First-principles data

Within GGA-PBE, DyMn8As2P3 [Pmmn] is found to have an E_form of -0.50 eV per atom.
Within SevenNet-0 (machine-learned potential), SnPtTe4 [P2/m] (remark: doubtful: it includes the strain energy of another functional's geometry) is found to have an E_form of -0.27 eV per atom.
Within MACE-MPA-0 (machine-learned potential), Cl6 Ga1 Li1 Ni1 [P-31c] (remark: not the ground state) is found to have an E_form of -1.09 eV per atom.
Hf1 Te4 Ti1 [P-4m2] was studied in r²SCAN, where its E_form equals -0.49 eV per atom.
Within GGA-PBE, Ge4 La1 Mn6 P2 [Cmcm] is found to have an E_form of -0.25 eV per atom.
B4 Mn4 Ni1 Tm2 [C2/m] was studied in GGA-PBE, where its E_form equals -0.32 eV per atom.
Within GGA-PBEsol, Hf1 S8 Zr3 [P4/mmm] is found to have an E_form of -1.33 eV per atom.
Within PBE+D4, Ga7 P4 Sb3 [Cm] (Cm ordering, 57% unlike pairs) (remark: doubtful: it includes the strain energy of another functional's geometry) is found to have an E_form of -0.21 eV per atom.